Computed values

CeLaZn4 (space group Imm2, orthorhombic), biaxial ε_∥ = +1.5%, (001) plane / MACE-MPA-0 (machine-learned potential) / energy relative to the unstrained cell 2.065 meV/atom / mean in-plane stress, positive in tension 1.008 GPa
2H-CuInO2, [11-20], [0001] shear strain component = +3.6% / DFT (r2SCAN) / energy relative to the unstrained cell 1.038 meV/atom / shear stress 0.682 GPa
bixbyite In2O3, biaxial ε_∥ = -3%, (001) plane / PET-OMAD-S (machine-learned potential) / energy relative to the unstrained cell 17.93 meV/atom / mean in-plane stress, positive in tension -7.511 GPa
Fe2CoNi (space group P4/mmm, tetragonal), -1.5% uniaxial deformation along [100] / rev-vdW-DF2 (remark: doubtful: it includes the strain energy of another functional's geometry) / energy relative to the unstrained cell 1.465 meV/atom